Computed values

Calculations on the S-on-Mo substitutional defect in suspended monolayer 2H-MoS$_{2}$ subjected to 2% equibiaxial tension with HSE06 (remark: a charge is only barely stable) yield a most stable charge with Fermi level in mid gap of 0.00 e, a highest stable charge of 1 e and a lowest stable charge of -1 e.
With dielectric-dependent range-separated hybrid r²SCAN, we obtain for a vacancy of Se beside a vacancy of Se across the layer in free-standing monolayer 2H-WSe2 a most stable charge with Fermi level in mid gap of 0.00 e, a highest stable charge of 0.00 e and a lowest stable charge of -1 e.
Calculations on the S-on-W substitutional defect in suspended monolayer 2H-WS$_{2}$ subjected to 2% equibiaxial tension with HSE06 (remark: a charge is only barely stable) yield a most stable charge with Fermi level in mid gap of 0.00 e, a highest stable charge of 1 e and a lowest stable charge of -1 e.
Calculations on an adatom of Cr on free-standing monolayer h-BN with r²SCAN+rVV10 (remark: a further charge may be stable) yield a most stable charge with Fermi level in mid gap of 0.00 e.
Calculations on Mo on Se's site in free-standing monolayer 2H-MoSe2 with HSE06 yield a most stable charge with Fermi level in mid gap of 0.00 e, a highest stable charge of 1 e and a lowest stable charge of -1 e.
Calculations on an adatom of Co on free-standing monolayer 2H-MoTe2 with dielectric-dependent range-separated hybrid r²SCAN yield a most stable charge with Fermi level in mid gap of 1 e, a highest stable charge of 1 e and a lowest stable charge of -1 e.